Computed values

Calculations on neutral V_Al (site 2 of 3) in Y2NiAl8 [P4/mmm] (33-atom cell) with optB88-vdW yield a mean density of states in a window of roughly ±0.4 eV centred on EF of 0.330 states/eV per atom. With HSE12s, we obtain for Fe_Mn in L12 MnPt3 [Pm-3m] (1 in 8) (remark: doubtful) a mean density of states in a window of roughly ±0.4 eV centred on EF of 0.409 states/eV per atom. With vdW-DF2, we obtain for the (11-20) surface of PdNi3 [R-3m] (7.7 Å film) a mean density of states in a window of roughly ±0.2 eV centred on EF of 1.622 states/eV per atom, a spin polarization near the Fermi level of -72.50 % and a maximum site-projected spin moment of 0.781 μ_B. With r2SCAN meta-GGA, we obtain for Sr2ScIr4Ge3 [P-4m2] a mean density of states in a window of roughly ±0.4 eV centred on EF of 0.432 states/eV per atom.